Calculated properties

* orthorhombic Sr3SSe2 [Immm], (010) face, slab thickness = 6.1 Å: DFT (r2SCAN) ionization energy 4.7 eV
* monoclinic FePt2Ni8 [C2/m], (100) face, slab thickness = 18.5 Å: EAM (force field) surface energy γ 3.0 J m⁻²
* Ta4Mn [I4/m], (110) surface, 15.3 Å film: hybrid DFT (HSE06) D(E) averaged from about 0.2 eV below to about 0.2 eV above E_F 0.577 states/eV per atom
* tetragonal BaSr2CaSb2O [I4mm], (100) face, slab thickness = 9.9 Å: DFT (PBEsol) ionization energy 2.6 eV
* tetragonal LaYAl2 [P4/mmm]: PET-MAD-S 1.6 (machine-learned potential) average volume per atom 26 Å^3/atom
* orthorhombic Si [P2221], substitutional As atom (site 7 of 7), 1 in every 36 substituted: DFT (r2SCAN) unit-cell edge length a 5.423 angstrom, lattice parameter b 12.92 angstrom, unit cell dimension c 5.336 angstrom, average distance from the dopant site to its 4 nearest neighbors 2.424 angstrom, relative change in volume per atom 0.129 %
* trigonal SnNbVS6 [P3m1]: rVV10 E_f -0.8 eV/atom
* monoclinic Hf3TaNb2C6 [C2/m], (010) face, slab thickness = 9.6 Å: r2SCAN+SOC work function φ 3.6 eV